Simulation summary

* intermetallic Nb₂OsIrSn₂ (space group R3m), (011̄8)-oriented surface: r2SCAN meta-GGA surface energy γ 2.02 J m-2
* CsCl-type RhZn, (110)-oriented surface: r2SCAN meta-GGA surface energy γ 1.89 J m-2
* CsCl-type YCu, (211)-oriented surface: r2SCAN meta-GGA surface energy γ 1.26 J m-2
* Mn₂(CN₂)N (space group R3̄m), (112̄0)-oriented surface: r2SCAN meta-GGA surface energy γ 0.87 J m-2
* intermetallic Sc₂NiRh (space group Fm3̄m), (111)-oriented surface, no spin: r2SCAN meta-GGA surface energy γ 1.62 J m-2
* tungsten molybdenum boride WMoB₂ (space group Amm2), (111)-oriented surface: r2SCAN meta-GGA surface energy γ 2.51 J m-2
* lutetium palladium silicide LuPd₂Si₂ (space group I4/mmm), (103)-oriented surface: r2SCAN meta-GGA surface energy γ 1.39 J m-2
* intermetallic Cu₂Al₃ (space group P3̄m1), (011̄1)-oriented surface: r2SCAN meta-GGA surface energy γ 1.17 J m-2
* sodium aluminum silicide NaAlSi (space group P4/nmm), (001)-oriented surface: DFT (PBE) surface energy γ 0.24 J m-2
* NaNdS2 (space group R-3m), (0001) surface: r2SCAN meta-GGA surface energy γ 0.50 J m-2
* C14 Laves phase ThTc₂, (0001)-oriented surface: r2SCAN meta-GGA surface energy γ 1.80 J m-2
* cubic Laves phase YRh₂, (311)-oriented surface: r2SCAN meta-GGA surface energy γ 1.92 J m-2
* intermetallic Ta₂Nb₄OsAu₂ (space group I4/mmm), (001)-oriented surface: r2SCAN meta-GGA surface energy γ 1.83 J m-2
* rutile MgF₂ (space group P4₂/mnm), (210)-oriented surface: r2SCAN meta-GGA surface energy γ 0.93 J m-2
* intermetallic YZrRh₂ (space group Fm3̄m), (211)-oriented surface: r2SCAN meta-GGA surface energy γ 1.47 J m-2
* magnesium osmium silicide MgOsSi (space group Pnma), (001)-oriented surface: r2SCAN meta-GGA surface energy γ 1.74 J m-2
* δ-Pd2Al3 (space group P-3m1), (0001) surface: r2SCAN meta-GGA surface energy γ 1.60 J m-2
* lanthanum indium boride La₃InB (space group Pm3̄m), (210)-oriented surface: r2SCAN meta-GGA surface energy γ 0.85 J m-2
* intermetallic ScZrNi₂Sn₂ (space group R3m), (011̄2)-oriented surface, no spin: r2SCAN meta-GGA surface energy γ 1.65 J m-2
* monoclinic Ba₂TiO₄, (100)-oriented surface: r2SCAN meta-GGA surface energy γ 0.67 J m-2
* magnesium titanium oxide Mg₂TiO₄ (space group Pnma), (112)-oriented surface: r2SCAN meta-GGA surface energy γ 1.42 J m-2
* hafnium palladium phosphide HfPdP (space group Pnma), (101)-oriented surface: r2SCAN meta-GGA surface energy γ 1.55 J m-2
* manganese gold nitride Mn₃AuN (space group Pm3̄m), (310)-oriented surface: r2SCAN meta-GGA surface energy γ 1.73 J m-2
* hafnium zirconium phosphide HfZrP (space group P6₃mc), (101̄0)-oriented surface: r2SCAN meta-GGA surface energy γ 1.47 J m-2